{"compound": "tetragonal RuO2 (ruthenia)", "space_group": "#136", "system": "S bound to the Ru vacancy, S next to 3 O, including the vacancy's formation, S taken from S2 gas, removed Ru referred to the pure element", "method": "r²SCAN+rVV10 on rescaled r²SCAN geometries", "remark": "not checked against measurements; run without spin, though r2SCAN would give the crystal moments", "solution energy (without zero-point energy) [eV]": 1.95, "solution energy (with zero-point energy from r2SCAN) [eV]": 2.02}
{"compound": "interstitial Ti in amorphous HfAl2O5", "system": "charge +1, Fermi level at mid-gap, mean over cells' lowest sites", "method": "DD-PBE0 on r²SCAN geometries", "remark": "not checked against measurements; a learned potential made the glass; charge or spin leaves the guest in some cells; the glass settled further in some cells", "solution energy (against a free Ti atom) [eV]": -4.25}
{"compound": "trigonal Ni2Al3", "space_group": "#164", "system": "substitutional Os impurity at the Ni site (OsNi)", "method": "optB86b-vdW on r²SCAN geometries", "remark": "not checked against measurements", "solution energy (against bulk Os and bulk Ni) [eV]": 1.05}
{"compound": "silicon-rich hydrogenated amorphous silicon nitride (SiN:H) with 13% H (modelled as Si52N56H16)", "system": "one H2 molecule, at one cell's lowest site, centred 2.24 Å from the nearest atom of the undisturbed glass, closest contact H to H 2.16 Å", "method": "rev-vdW-DF2 on r²SCAN+rVV10 geometries", "remark": "not checked against measurements; the glass is a bond-switching model", "solution energy (from the free gas, negative if bound) [eV]": -0.12}
{"compound": "orthorhombic RhSi (rhodium monosilicide)", "space_group": "#62", "system": "In interstitial (In_i)", "method": "r²SCAN", "remark": "not checked against measurements; it pushes an atom of Si off its site", "solution energy (against bulk In) [eV]": 3.60}
{"compound": "cubic PtAl2 (platinum dialuminide)", "space_group": "#225", "system": "substitutional Ge impurity at the Al site (GeAl), rich limits set by the pure elements or spontaneous vacancies, ignoring other compounds", "method": "r²SCAN", "remark": "not checked against measurements", "solution energy (Pt-rich, Ge from bulk Ge) [eV]": -0.65, "solution energy (Al-rich, Ge from bulk Ge) [eV]": 0.80}
{"compound": "cubic RuSi (ruthenium monosilicide)", "space_group": "#221", "system": "substitutional Ge impurity at the Si site (GeSi)", "method": "optB86b-vdW on r²SCAN geometries", "remark": "not checked against measurements", "solution energy (against bulk Ge and bulk Si) [eV]": 0.82}
{"compound": "hexagonal Ti (titanium)", "space_group": "#194", "system": "one helium atom captured by a single vacancy, He next to 3 Ti, including the vacancy's formation, He taken from He gas", "method": "r²SCAN+rVV10 on rescaled r²SCAN geometries", "remark": "not checked against measurements", "solution energy (without zero-point energy) [eV]": 3.97, "solution energy (with zero-point energy from r2SCAN) [eV]": 4.03}